Calculated properties

crystal & functional & remark & ΔE$_r$ (each adsorbed species calculated separately) [eV] \\
\hline
elementary step cyclo[C(CH(CH$_3$)$_2$)CH(O)CHC(CH$_3$)CHCH]* -> cyclo[C(CH(CH$_3$)$_2$)CH(O)CHC(CH$_2$)CHCH]* + H* on the Ru(0001) surface & rev-vdW-DF2 & not checked against measurements & -0.63 \\